First-principles data

- HfZrCu3 in Cmcm, (010) surface, 12.6 Å film: LDA+SOC (remark: doubtful: it includes the strain energy of another functional's geometry) surface energy per unit area 1.95 J/m2
- AgSb5Sn4 in I4/mmm, (100) facet, 8.5 Å thick layer: DFT-LDA (remark: doubtful: it includes the strain energy of another functional's geometry) surface energy per unit area 0.47 J/m2